Simulation summary

| Formula | Space group | Method | Result | expt. |
|---|---|---|---|---|
| TlGeS | P-3m1 | r²SCAN+rVV10 | density 6.24 g/cm3; E_hull (compound itself excluded from the hull) 89 meV atom⁻¹; E_coh 3.45 eV/atom | - |
| Ag₃Au₃Ge₁₀P₁₂ | C2, monoclinic | r²SCAN+rVV10 | density 6.14 g/cm3; E_hull (compound itself excluded from the hull) 23 meV atom⁻¹; E_coh 3.78 eV/atom | - |
| Li2Sn2Te3 | R-3m | r²SCAN+rVV10 | density 5.36 g/cm3; E_hull (compound itself excluded from the hull) 24 meV atom⁻¹; E_coh 3.17 eV/atom | - |
| palladium germanide Pd₈Ge | I4/mmm, tetragonal | DFT (r2SCAN) | density 11.51 g/cm3; E_hull (compound itself excluded from the hull) 42 meV atom⁻¹; E_coh 4.24 eV/atom; N(E_F) 1.16 per eV per atom | - |
| Cs₂SnGeTe₄ | P2₁/c, monoclinic | r²SCAN+rVV10 | density 4.98 g/cm3; E_hull (compound itself excluded from the hull) -5 meV atom⁻¹; E_coh 3.08 eV/atom | - |
| lutetium telluride LuTe₂ | P3̄m1, trigonal | r²SCAN+D4 | density 7.16 g/cm3; E_hull (compound itself excluded from the hull) 207 meV atom⁻¹; N(E_F) 0.71 per eV per atom | - |
| osmium gallium silicide Os₄GaSi₃ | P4/mmm, tetragonal | DFT (PBEsol) | density 14.74 g/cm3; E_hull (compound itself excluded from the hull) 37 meV atom⁻¹; N(E_F) 0.36 per eV per atom | - |
| SiSF₈ | P2₁/m, monoclinic | r²SCAN+rVV10 | density 2.66 g/cm3; E_hull (compound itself excluded from the hull) 21 meV atom⁻¹; E_coh 4.05 eV/atom | - |
| orthorhombic CaSnO₃ | - | DFT (r2SCAN) | density 5.55 g/cm3; E_hull (compound itself excluded from the hull) -24 meV atom⁻¹; E_coh 5.27 eV/atom | density 5.572 g/cm³ (perovskite type, X-ray cell volume) |
| AgTe2 | P-3m1 | r²SCAN+D4 | density 7.64 g/cm3; E_hull (compound itself excluded from the hull) 65 meV atom⁻¹; N(E_F) 0.48 per eV per atom | - |
| CuCdGe₃As₅ | P1, triclinic | r²SCAN+rVV10 | density 5.55 g/cm3; E_hull (compound itself excluded from the hull) 13 meV atom⁻¹; E_coh 3.37 eV/atom | - |
| strontium zirconium antimonide SrZrSb | P4/nmm, tetragonal | DFT (r2SCAN) | density 5.63 g/cm3; E_hull (compound itself excluded from the hull) 88 meV atom⁻¹; E_coh 4.20 eV/atom; N(E_F) 0.33 per eV per atom | - |
| CsLiMoO4 | F-43m | DFT (r2SCAN) | density 3.34 g/cm3; E_hull (compound itself excluded from the hull) 7 meV atom⁻¹; E_coh 5.07 eV/atom | - |
| iron vanadium oxide FeV₂O₆ | C2/c, monoclinic | r²SCAN+U | density 2.86 g/cm3; E_hull (compound itself excluded from the hull) 59 meV atom⁻¹ | - |
| barium tin bromide Ba₅SnBr₄ | I4/m, tetragonal | DFT (r2SCAN) | density 4.79 g/cm3; E_hull (compound itself excluded from the hull) 28 meV atom⁻¹; E_coh 3.61 eV/atom; N(E_F) 0.45 per eV per atom | - |
| TlSbTe2 | R-3m | r²SCAN+rVV10 | density 7.25 g/cm3; E_hull (compound itself excluded from the hull) -24 meV atom⁻¹; E_coh 2.78 eV/atom | density 7.34 g/cm³ (X-ray density) |
| SrErS2 | R-3m | DFT (r2SCAN) | density 5.71 g/cm3; E_hull (compound itself excluded from the hull) 33 meV atom⁻¹; N(E_F) 0.33 per eV per atom | - |
| calcium cadmium oxide Ca₃CdO₄ | I4/mmm, tetragonal | DFT (r2SCAN) | density 4.54 g/cm3; E_coh 5.07 eV/atom | - |
| BeSi₂O₅ | Pnma, orthorhombic | DFT (r2SCAN) | density 3.38 g/cm3; E_hull (compound itself excluded from the hull) 147 meV atom⁻¹; E_coh 6.29 eV/atom | - |
| Cd₂In₆Sn₂AsP₉ | P2, monoclinic | r²SCAN+rVV10 | density 4.88 g/cm3; E_hull (compound itself excluded from the hull) 9 meV atom⁻¹; E_coh 3.29 eV/atom | - |
| La₂Tm₆CP₆ | Fm3̄m, cubic | DFT (r2SCAN) | density 6.80 g/cm3; N(E_F) 0.258 per eV per atom | - |
| copper zinc vanadium oxide CuZnVO₄ | C222₁, orthorhombic | r²SCAN+U | density 4.21 g/cm3; E_hull (compound itself excluded from the hull) 54 meV atom⁻¹ | - |
| tantalum oxide Ta₂O₅ | C2, monoclinic | r²SCAN+rVV10 | density 9.61 g/cm3; E_hull (compound itself excluded from the hull) 401 meV atom⁻¹; E_coh 7.15 eV/atom | Ta2O5 (phase not stated): density 7.93 g/cm³ (298 K), cohesive energy 7.16 eV per atom (atomization enthalpy at 298 K, from measured heats, thermochemical cycle) |
| K₃C₄S | R3̄m, rhombohedral | r²SCAN+rVV10 | density 1.72 g/cm3; E_hull (compound itself excluded from the hull) 32 meV atom⁻¹; E_coh 5.05 eV/atom; N(E_F) 0.16 per eV per atom | - |